Calculated properties

Q: What does r²SCAN give for rhombohedral Ca2Zr4MnZnAs7 (R3m, rhombohedral)?
A: The formation energy is -1.16 eV per atom.

Task: estimate the r²SCAN result for monoclinic BaFeSbSe4 (P2_1/c, monoclinic).
Answer: formation energy -0.93 eV per atom

Task: estimate the r2SCAN+U result for triclinic Li2Mn(CO3)2(O2) (P-1, triclinic).
Answer: shear modulus G 35 GPa and E 87 GPa

Q: What does r²SCAN give for rhombohedral LaMn3C (R-3m, rhombohedral)?
A: The maximum atomic magnetic moment μ_max is 3.10 μ_B, the magnetic polarization J is 0.00 T, the Fermi-level spin polarization magnitude is 0.00 % and the ferromagnetic stabilization energy relative to the lowest competing magnetic order is -29.8 meV per magnetic atom.